DFT results

monoclinic (P21/c) HfO2 with Al on 6.25% of the cation sites and Nb on 6.25% of the cation sites, clamped to the polar phase's (001) plane at 0% biaxial strain, in its own lowest orientation, one quasi-random Hf28Al2Nb2O64 cell | r2SCAN+rVV10 | mean BEC of Al 3.49 e | mean BEC of Hf 5.14 e | mean BEC of Nb 6.17 e | mean BEC of O -2.55 e
hydrogen-terminated Si(001)-2×1 surface, reaction H* + H* → H2(g) (recombinative desorption) at the two atoms of one dimer (Si-H and Sn-H), cell cross-section 2.36 nm² parallel to the surface | HSE06-D3(BJ)//r2SCAN+rVV10 (remark: not checked against measurements; the surface rearranged as it relaxed) | energy change of reaction, final state = separated products 1.48 eV | E_rxn, adsorbed final state, no desorption 1.38 eV | product desorption energy 0.10 eV
the reaction SiH3OCH(CH2N(CH3)2)(CH3)* → SiH2OCH(CH2N(CH3)2)(CH3)* + H* on Ni-terminated δ-Ni2Si(100) (axes b < a < c) | optB88-vdW//rev-vdW-DF2 (remark: the same calculation in rev-vdW-DF2 missed its lab check; it probably has a faster way to split) | ETS − EIS, with the adsorbed reactant as initial state 0.03 eV | apparent activation barrier, referenced to the gas-phase reactant -3.01 eV
the gas-phase dissociative electron attachment e⁻ + AlH(OMe) → Al(OMe) + H⁻ | CCSD(T)//ωB97X-D3(BJ) (remark: not checked against measurements) | thermodynamic threshold energy at 0 K 0.69 eV
amorphous SiO₂ with 4.1×10¹⁴ OH/cm², reaction O-H* + HfCp(NMe2)3 → O-Hf(C5H5)(NMe2)2* + HNMe2 (HfCp(NMe2)3 = (cyclopentadienyl)tris(dimethylamido)hafnium) at a full inhibitor layer of 1,2,4-triazole (bound by triazole + OH* → C2H2N3* + H2O; 3.4 per nm²), cell footprint 1.45 nm² | optB88-vdW//r2SCAN+rVV10 (remark: not checked against measurements; a spectator ligand has slipped on or left its metal; one patch of a glass that a learned potential made; the slab has a lower form) | ΔE, separated reactants → adsorbed products -0.08 eV
a-In–Ga–Zn–O with cation ratio In:Ga:Zn = 3:1:2, O atom (bonded to 1 Ga and 3 Zn at 1.85 to 2.11 Å), melt-quench model no. 6, without defects | r2SCAN with semicore states (remark: such values missed their lab check; a learned potential made the glass) | ¹⁷O QCC (C_Q) -3.28 MHz
single Zr atom on freestanding monolayer h-BN with a tetravacancy (one B and its three nearest neighbours missing), adatom at its binding site | r2SCAN+rVV10 (remark: this method missed its lab check) | atom-to-midplane distance of the sheet 0.01 angstrom
the gas-phase dissociative ionization e⁻ + MoO2Cl2(NMe3) → MoOCl2(NMe3)⁺ + O + 2 e⁻ | B2GP-PLYP-D3(BJ)//ωB97X-D3(BJ) (remark: not checked against measurements) | thermodynamic threshold energy at 0 K 12.81 eV
gas-phase reaction IrO2 → Ir + O2 | ωB97M-V//PBE0-D3(BJ) (remark: this method missed its lab check on main-group barriers; spin-contaminated) | single-step activation enthalpy at 298 K 437.0 kJ mol⁻¹
Si-N bond breaking in silicon nitride (modeled by the cluster SiF₃-N(SiH₃)₂) by an aqueous etchant of HF plus HCl, associative mechanism, 3 additional explicit waters, preformed etchant complex at 1 mol/L | r2SCAN-D4/SMD//B3LYP-D4 (remark: this method missed its lab check; ωB97M-V's Si-N barriers are far below those from measured etch rates) | Gibbs energy of activation at 25 °C taken as the largest increase from the reactants or any preceding minimum 41.0 kJ mol⁻¹ | log10 of the pseudo-first-order Eyring rate constant per bond in s⁻¹ at 25 °C and 1 mol/L preassociated etchant 5.6
Rh_5 cluster on the clean AlN(101̄0) surface, without surface reaction | PBEsol (remark: the same calculation in r2SCAN+rVV10 missed its lab check; a larger cell may hold a lower, longer shape) | energy of the heaped or upright form less the flat-lying form -0.06 eV
Rh* on Rh(111) in the presence of 6.0 preadsorbed N* per nm², 1.01 nm² of surface per periodic cell | RPBE//rev-vdW-DF2 (remark: the same calculation in rev-vdW-DF2 missed its lab check on clean surfaces; the layer has a lower arrangement that the search missed) | formation energy relative to Rh(s) 0.96 eV | adsorption energy relative to that on the clean surface (positive = destabilized) -0.40 eV
m-hafnium dioxide, Fᵢ–N_O complex, charge -1, spin 1/2, on the O site with 3 Hf at a mean 2.08 Å, about C1 symmetry, nucleus: O with 3 Hf at 2.04 to 2.09 Å, 2.44 Å from the atom with the most spin | PBEsol on HSE06 geometries (remark: this charge is never the stable one) | isotropic ¹⁷O HFCC -28.6 MHz | anisotropic part b of the ¹⁷O hyperfine interaction (A∥ = a_iso + 2b) -14.2 MHz | ¹⁷O quadrupolar coupling constant CQ 0.72 MHz | local spin population from Voronoi analysis 0.088 electrons
a free-standing (001) film of 6 cation layers cut from polar orthorhombic (Pca21) ZrO2, polar axis c, with 2 × (O added as a peroxide) on each face per 27 Å² cell, faces named by its polarization as cut | r2SCAN+rVV10 (remark: not checked against measurements; the film left that phase as it relaxed, and what it became depends on the search) | effective coordination number (ECoN) of cation layer 1 from the positive polar face 6.6 | effective coordination number (ECoN) of cation layer 2 from the positive polar face 6.5 | effective coordination number (ECoN) of cation layer 3 from the positive polar face 6.6 | effective coordination number (ECoN) of cation layer 4 from the positive polar face 6.6 | effective coordination number (ECoN) of cation layer 5 from the positive polar face 6.5 | effective coordination number (ECoN) of cation layer 6 from the positive polar face 6.6
t-Hf₀.₅Zr₀.₅O₂:La (P42/nmc) with 6.25% La on the cation sublattice and 1.56% charge-compensating V_O on the O sublattice, coherent with the (111) plane of the polar phase at 0% biaxial strain, in its own most stable orientation, one SQS supercell (Hf₁₅Zr₁₅La₂O₆₃) | HSE06 on r2SCAN+rVV10 geometries (remark: the same calculation in r2SCAN+rVV10 missed its lab check; the tetragonal cell is distorted, and is tetragonal only on average) | energy difference from the polar Pca2_1 film, E − E_film(Pca2_1) 16.8 meV per formula unit
diamond cubic elemental silicon (space group Fd3̄m), Sn_Si | HSE06 | only stable charge state 0.00 e